| compound | symmetry | functional | remark | result |
|---|---|---|---|---|
| Cu2Mg2Ba | I4/mmm, tetragonal | DFT-PBEsol | without LO-TO splitting | highest phonon wavenumber at q = 0 (without LO–TO splitting) 249 cm-1 |
| Ba2SF2 | P-3m1 | vdW-DF-C09 | - | CBM effective mass 0.69 m₀ |